DFT results

When ordered Sc0.5Al0.5N (P3m1, #156) is calculated with PET-MAD-S 1.6 (machine-learned potential), the energy of formation is -1.70 eV per atom.

When Cr1 Mo1 N2 (P-3m1, #164) is calculated with revPBE, the energy of formation is -0.48 eV per atom.

We ran PET-OMat-S+D3(BJ) (machine-learned potential) on ordered CdS0.25Se0.25Te0.5 (P-42m, #111) and found that its energy of formation is -0.46 eV per atom.

When ordered In0.25Ga0.25Sc0.5N (P3m1, #156) (P3m1 order with 10% unlike pairs) is calculated with RPBE (remark: doubtful: it includes the strain energy of another functional's geometry), the energy of formation is -0.73 eV per atom.